When a (11-20)-oriented surface of In2AsSb (R3m, #160) (t_film = 11.2 Å) is calculated with GGA-PBEsol, the electron affinity is 4.13 eV.
We ran MACE-MPA-0 (machine-learned potential) on the (10-11) surface of Ti3O2 (R-3c) (6.3 Å film) and found that its surface energy is 1.73 J/m².